AgB2O4 (I-42d, #122) | DFT-r2SCAN | elastic stiffness constant C11 350 GPa | elastic stiffness constant C12 90.4 GPa | elastic stiffness constant C13 97.3 GPa | elastic stiffness constant C33 273 GPa | elastic stiffness constant C44 86.4 GPa | elastic stiffness constant C66 69.0 GPa
Mg4IrPtGe2 (P-6m2, #187) | DFT-r2SCAN | bulk elastic modulus 106 GPa
BaCu2As4 (Fddd, #70) | DFT-r2SCAN | minimum copper–arsenic bond distance d_min 2.39 Å | minimum barium–arsenic bond distance d_min 3.41 Å
Ba2RhN (P4/mmm, #123) | r2SCAN+rVV10 | ρ × λ (worst axis) 48.4 ×10⁻¹⁶ Ω m² | spin polarization of the current -8 %
Hf3V2Ge3 (P63/mcm) | DFT-r2SCAN | average atomic basin volume of hafnium from Bader analysis 16.0 Å^3 | average atomic basin volume of vanadium from Bader analysis 11.8 Å^3 | average atomic basin volume of germanium from Bader analysis 21.1 Å^3
PdInTiTe3 (P2_1/m, #11) | r2SCAN+rVV10 | Pd 4d PDOS per atom integrated over occupied states 9.3 | band center ε_4d − EF of occupied Pd states -2.95 eV | In 5s PDOS per atom integrated over occupied states 1.7 | band center ε_5s − EF of occupied In states -3.76 eV | In 5p PDOS per atom integrated over occupied states 1.3 | Ti 3d PDOS per atom integrated over occupied states 2.8
C12H8N2O4Se (C2/c, #15) | r2SCAN+rVV10 | DOS effective mass md* of the conduction band 7.4 m₀ | effective conduction band density of states (300 K) 5e+20 cm^-3 | E_CB2 − E_CB1 0.00 eV | effective mass of holes 2.4 m₀ | valence-band density-of-states effective mass 2.5 m₀ | effective density of states in the valence band at room temperature 9.7e+19 cm^-3
Sc2MgO (R-3m, #166) | DFT-r2SCAN | volume-normalised absorption cross-section of a small spherical particle in water over 400–700 nm 23 μm²/μm³ | volume-normalised absorption cross-section of a small spherical particle in water over 700–1350 nm 6.5 μm²/μm³
BaSr2Mn2Si4O14 (C2, #5) | r2SCAN+U | avg. Bader charge (Ba) 1.66 e | avg. Bader charge (Sr) 1.67 e | avg. Bader charge (Mn) 1.85 e | avg. Bader charge (Si) 3.31 e | avg. Bader charge (O) -1.57 e
half-Heusler MnAuSb | DFT-r2SCAN | enthalpy of formation -0.20 eV atom⁻¹
Sc2Ti3Sn4 (P2_1/c, #14) | DFT-r2SCAN | plasma frequency 1.93 eV | rms Fermi velocity ⟨v_F²⟩^(1/2) 2.51 ×10⁵ m/s | ρλ 36.1 ×10⁻¹⁶ Ω m² | smallest intraband plasma frequency 1.77 eV | plasma frequency along the direction where it is highest 2.03 eV | product of bulk resistivity and mean free path (ρ0λ) along the optimal axis 33.3 ×10⁻¹⁶ Ω m²
K3Ce3US8 (R-3m, #166) | r2SCAN+rVV10 | μ_Ce 0.99 Bohr magnetons | μ_U 1.92 Bohr magnetons
Nb2NiRh (I4/mmm) | DFT-r2SCAN | magnitude of CQ(Ni) 2.87 MHz | highest nuclear quadrupole resonance frequency of nickel 1.44 MHz | Vzz at the Rh nucleus -0.31 ×10²¹ V/m² | rhodium electric field gradient (EFG) asymmetry parameter 0.00
C12H10CuN12 (P-1, #2) | DFT-HSE06 | calculated band-gap energy 3.76 eV
C14H15BrClN3O3 (P-1, #2) | r2SCAN+rVV10 shifted to the HSE06 gap | index of refraction at 43° to the a-axis for a wavelength of 589 nm 1.37 | refractive index at 589 nm at 36° to the c axis 1.66 | n (λ = 589 nm, E at 40° to b) 2.03
Ti8Al4CN3 (P-3m1, #164) | DFT-r2SCAN | reflection dip wavelength λ_dip 650 nm | reflectance at the dip minimum 43 %
Na2Rh2GeO6 (C2/m, #12) | DFT-HSE06 | calculated smallest direct gap 3.89 eV | calculated band gap with SOC 3.78 eV
Fe2As3Se (Pm, #6) | DFT-r2SCAN | elastic stiffness constant C46 0.5 GPa
RhPt2Au (R-3m) | DFT-r2SCAN | T_MFA 746 K | Curie–Weiss temperature 687 K | energy span of the magnon dispersion 818 meV
BaAuScTe2Se (Cmcm, #63) | r2SCAN+rVV10 shifted to the HSE06 gap | calculated absorption onset relative to the band gap 0.38 eV | E_onset (direct absorption, α = 10/μm) 2.36 eV | direct absorption coefficient at 589 nm 4.6 per μm | ideal solar cell efficiency for a 0.5 μm thick absorber with direct absorption only 21.5 %
Pd3Pt3B2 (Cmcm, #63) | DFT-r2SCAN | calculated band-gap energy 0.00 eV
Mg3RhPt2In3 (P-62m, #189) | DFT-r2SCAN | spectral width of the indefinite-permittivity range 0.00 eV | mean imaginary dielectric constant ε₂ due to interband transitions at wavelengths of 800 to 2500 nm 41
Ca3Sn2S7 (Pbam, #55) | DFT-r2SCAN | E above hull 78 meV per atom | cohesive energy Ec 4.19 eV atom⁻¹ | volumetric mass density 3.55 g/cm^3 | ΔHf (incl. SOC) -1.396 eV atom⁻¹
Ba3Zn3(TeO6)(PO4)2 (P321) | GW (G₀W₀@r2SCAN) | calculated smallest direct gap 5.98 eV | Z_VBM 0.78 | quasiparticle residue at the bottom of the conduction band 0.84 | calculated band gap with SOC 5.90 eV | calculated min. direct gap (incl. SOC) 5.98 eV